Crystal & Space group & Case & Theory & Remark & Result \\
\hline
trigonal Rb2HfF6 & P-3m1 & - & G₀W₀@r2SCAN & - & theoretical excess of the least direct gap over the band gap by G0W0, before the exciton 0.03 eV \\
tetragonal YZnAsO & P4/nmm & - & r2SCAN+rVV10, without spin-orbit coupling, over all directions & - & mean electron mass 0.49 m_e \\
Zr3GeN2 & P63/mmc & - & the RPA on formation and cohesion (on r2SCAN's orbitals) & - & cohesive energy by the RPA 6.64 eV per atom \\
tetragonal PrVO4 & I41/amd & - & r2SCAN+rVV10 & - & volume 14.7 Å³/atom \\
NaInSe2 & I-42d & (101) surface & r2SCAN+rVV10 & - & surface energy 0.48 J/m2 \\
monoclinic Bi23TcTe24Se24 & Cm & - & r2SCAN & - & volume 34.0 Å³/atom \\
monoclinic NiFeS4 (10-2) & P21/c & - & r2SCAN & may be polar & surface energy 0.96 J/m2 \\
Sc2OsPt & Fm-3m & - & r2SCAN & - & volume 16.9 Å³/atom \\
Bi2In4O9 & Pbam & - & r2SCAN & - & theoretical band gap 2.75 eV \\
tetragonal Zr2Ru5SiB2 & P4/mbm & - & r2SCAN, at 300 K with vibrations & - & volume at 300 K with vibrations by r2SCAN 13.16 Å³ per atom \\
KPbVO4 & Pnma & (011) surface & PBEsol & - & surface energy 0.33 J/m2 \\
triclinic Mn3(SeO3)4 & P-1 & - & r2SCAN+U+rVV10 & - & bulk modulus 29 GPa \\